First-principles data

Ga2AlPSb2 (P3m1), Ge substituting for Sb (next to 1 Al and 3 Ga), 1 in 8 | DFT (PBEsol) | density of states within about 0.4 eV of the Fermi energy: 0.162 states/eV per atom
Ga₂TeSe (No. 187) | PET-OMat-S+D3(BJ) (machine-learned potential) | E_form: -0.41 eV/atom